{"compound": "Cu2CdSnS2Se2", "space_group": "Fmm2", "system": "Bi atom occupying a Sn lattice site, substitution level 1/4", "method": "rMS-RPBEl", "remark": "doubtful", "net spin magnetisation per cell [μ_B]": 0.196, "maximum local spin moment [μ_B]": 0.019}
{"compound": "Mg2V2O7", "space_group": "C2/m", "system": "P atom occupying an O lattice site (4-fold site), substitution level 1/21", "method": "MS1", "net spin magnetisation per cell [μ_B]": 0.999, "maximum local spin moment [μ_B]": 0.338}
{"compound": "ScPbIO6", "space_group": "P312", "system": "neutral Sc interstitial, 27-atom supercell", "method": "PBEsol", "net spin magnetisation per cell [μ_B]": 0.999, "maximum local spin moment [μ_B]": 0.128}
{"compound": "KAuI4", "space_group": "P21/c", "system": "neutral K vacancy, 24-atom supercell", "method": "PBEsol", "remark": "doubtful: the moment doesn't fit the electron count, so bands are partly filled on this k-mesh", "net spin magnetisation per cell [μ_B]": 0.616, "maximum local spin moment [μ_B]": 0.081}
{"compound": "IrAsTe", "space_group": "Pmn21", "system": "neutral As vacancy, 24-atom supercell", "method": "PBEsol", "remark": "doubtful", "net spin magnetisation per cell [μ_B]": 0.130, "maximum local spin moment [μ_B]": 0.024}
{"compound": "Be5Zn5S8Te2", "space_group": "Cm", "system": "Au substituting for Zn (site 3 of 5), 1 in 10", "method": "MS-B86bl", "remark": "doubtful", "net spin magnetisation per cell [μ_B]": 0.341, "maximum local spin moment [μ_B]": 0.059}
{"compound": "InGaO3 II", "system": "vanadium atom occupying a Ga lattice site, substitution level 1/6", "method": "r2SCAN", "net spin magnetisation per cell [μ_B]": 1.966, "maximum local spin moment [μ_B]": 1.557}
{"compound": "GaF3", "space_group": "Cmcm", "system": "neutral F vacancy (site 2 of 4), 24-atom supercell", "method": "r2SCAN+D4", "net spin magnetisation per cell [μ_B]": 1, "maximum local spin moment [μ_B]": 0.078}
{"compound": "Pb8S5Se3", "space_group": "Pm", "system": "neutral Se vacancy (site 3 of 3), 32-atom supercell", "method": "PBEsol", "remark": "doubtful", "net spin magnetisation per cell [μ_B]": 0.208, "maximum local spin moment [μ_B]": 0.023}
{"compound": "2H-WSe2", "space_group": "P63/mmc", "system": "Ge substituting for W, 1 in 18", "method": "r2SCAN+rVV10", "net spin magnetisation per cell [μ_B]": 2, "maximum local spin moment [μ_B]": 0.214}
{"compound": "HgGeF6", "space_group": "R-3", "system": "In substituting for Hg, 1 in 4", "method": "r2SCAN", "remark": "doubtful", "net spin magnetisation per cell [μ_B]": 0.399, "maximum local spin moment [μ_B]": 0.035}
{"compound": "angelellite (Fe4As2O11)", "space_group": "P-1", "system": "neutral Fe vacancy (site 2 of 2), 34-atom cell", "method": "optB88-vdW", "remark": "not the ground state; doubtful: the moment doesn't fit the electron count, so bands are partly filled on this k-mesh", "net spin magnetisation per cell [μ_B]": 31.72, "maximum local spin moment [μ_B]": 3.976}
{"compound": "CoPtF6", "space_group": "P-31c", "system": "neutral Co vacancy, 48-atom supercell", "method": "r2SCAN+rVV10", "net spin magnetisation per cell [μ_B]": 17, "maximum local spin moment [μ_B]": 2.908}
{"compound": "SnS2", "space_group": "R-3m", "system": "Ca substituting for Sn (site 2 of 2), 1 in 12", "method": "HSE06+D3(BJ)", "net spin magnetisation per cell [μ_B]": 2}
{"compound": "Ba3FeNb2O9", "space_group": "P-3m1", "system": "Ti atom occupying a Nb lattice site, substitution level 1/6", "method": "HISS", "net spin magnetisation per cell [μ_B]": 13, "maximum local spin moment [μ_B]": 3.889}
{"compound": "Li2MgCdBi2", "space_group": "P-4m2", "system": "Ag atom occupying a Mg lattice site, substitution level 1/4", "method": "PBEsol", "remark": "doubtful", "net spin magnetisation per cell [μ_B]": 0.001, "maximum local spin moment [μ_B]": 0.000}